Task: estimate the r2SCAN+rVV10 result for hexagonal MoP(10-11)/cubic TiC(100).
Answer: ideal work of separation (W_sep) 3.20 J/m^2, smallest cross-interface atomic separation 1.97 angstrom and Φ(MoP) − Φ(TiC) -0.130 eV

Q: What does r2SCAN+rVV10 give for the monolayer GaSe/Os(10-10) interface?
A: The work of separation without relaxation is 1.16 J/m^2, the interface distance d is 2.42 angstrom, the work function Φ of the contact is 5.13 eV and the change in vacuum level upon adsorption of the 2D material is -0.837 eV.